Simulation summary

At the PBEsol on HSE06 geometries level, a Si dangling bond (backed by three Si) with added F (charge 0; 0.1 Å into the Si from the interface; nearest its centre are F at 0.8 Å, Si at 0.8 Å and Si at 2.7 Å) in a stack of SiO2 on Si(001) (model 3) (remark: atoms' shifts narrowly missed their lab check; one small model of the interface) shows an initial-state shift in the 2p binding energy of one silicon atom caused by the defect centered 0.8 Å away of 0.86 eV, a defect-induced ΔEB(Si 2p) (initial state, averaged over 2 atoms 2.7 Å from the defect center) of -0.03 eV, an initial-state shift in the 2p binding energy of one silicon atom caused by the defect centered 2.9 Å away of 0.01 eV, an initial-state shift in the 1s binding energy of one oxygen atom caused by the defect centered 3.0 Å away of -0.04 eV, a defect-induced initial-state O 1s binding-energy shift for one atom 3.2 Å from the defect center (lower-valued of 2 site types at that distance) of -0.19 eV and a defect-induced O 1s XPS binding energy shift in the initial-state approximation for the one atom of the higher-valued of 2 types located 3.2 Å from the center of the defect of 0.01 eV.